DFT results

r²SCAN+U gives Y3Bi5O12 (I213) a volume of 16.5 Å³/atom.
r²SCAN gives Ti2FeCo3Si2 (Pn-3m, #224) a magnetic moment of 0.38 μB/atom.
r²SCAN predicts that Bi2O3 (P42/nmc) has a density of 9.06 g/cm³ and a cohesive energy of 3.86 eV/atom. In the lab, Bi2O3 (P21/c) shows a cohesive energy of 3.61 eV per atom (heats of formation). In the lab, Bi2O3 (α (bismite), P21/c) shows a density of 9.371 g/cm³ (298 K, X-ray density).
PBEsol gives Hf4CuAu3 (Pmm2) a bulk modulus of 148 GPa.
r²SCAN gives AgCu6O8 (Pmn21, #31) a states at Fermi level of 0.204 per eV per atom.
r²SCAN+rVV10 predicts that the (1 0 0) facet of (CO2)(TeF6) (Cmmm, #65) has a surface energy of 0.12 J/m2.
r²SCAN predicts that the (101) surface of LaRuGe (Pnma) has a work function of 2.51 eV.
r²SCAN, against HSE06's band edges gives the hydrogen interstitial (H_i) in Ag2HgSiSeS3 (Cm, #8) a formation energy of interstitial H⁺ at the valence-band top of 0.38 eV.
r²SCAN predicts that the (0 2 1) facet of Li3Ti3Ta5Ir8Si8 (Amm2, #38) (remark: may be polar) has a surface energy of 2.09 J/m2.
r²SCAN+rVV10 predicts that Na2SrTh2Mg4P4N2S (I4/mmm, #139) has a formation energy of -1.32 eV/atom.
r²SCAN+rVV10 predicts that the (1 1 0) facet of Na2ZrGe2O7 (P-1, #2) has a surface energy of 1.02 J/m2.
r²SCAN gives Ag2SnSe3 (Cc) a formation energy of -0.29 eV/atom.
r²SCAN predicts that Zr9Ta3Pd32Al14 (R3m, #160) has a magnetic moment of 0.00 μB/atom.
r²SCAN predicts that the (1 1 1) facet of iridium oxide (IrO2) (Pa-3, #205) has an adsorption energy of H by r2SCAN of -1.07 eV, an adsorption energy of CH3 by r2SCAN of 0.08 eV and an adsorption energy of H less that of CH3 by r2SCAN of -1.15 eV.
r²SCAN predicts that BaTaO3 (P63/mmc, #194) has a bulk modulus of 164 GPa.
r²SCAN+rVV10 gives Sr2Mg2Sb2Te (R-3m, #166) a magnetic moment of 0.00 μB/atom.
r²SCAN predicts that the (1 1 0) facet of Ba2CeThO6 (P21/c, #14) has a surface energy of 0.84 J/m2.
r²SCAN predicts that LaLuSb (I4/mmm, #139) has a volume of 30.3 Å³/atom.
r²SCAN gives TiRu4Ga3 (I4/mmm, #139) a formation energy of -0.54 eV/atom.
r²SCAN predicts that the (1-13) surface of Ag2CrGe8Te11 (P1) has a surface energy of 0.27 J/m2.
r²SCAN+rVV10 gives Li2Mg22N7F25 (Pmm2, #25) a volume of 10.5 Å³/atom.
r²SCAN gives Ce2AsO2 (Pnma, #62) a volume of 18.5 Å³/atom.
r²SCAN+rVV10 predicts that BeIn2S4 (Pc) has a volume of 22.0 Å³/atom.
r²SCAN, against HSE06's band edges predicts that P on S's site in Cd2Ga2S5 (C2) has a defect's donor level, below the conduction-band bottom of 1.80 eV, a defect's acceptor level, above the valence-band top of 1.47 eV, a defect's deepest level, from the nearer band edge of 1.41 eV, a peak energy of the acceptor's emission of 0.94 eV and a defect's classical barrier to capture of 0.42 eV.